| Crystal | Space group | Functional | Remark | m_e* [mₑ] |
|---|---|---|---|---|
| BAl2PAs2 | Imm2 | MS2 | doubtful | 0.35 |
| GaB₃N₃P | Pmm2 | PBE+D3(BJ) | doubtful | 0.61 |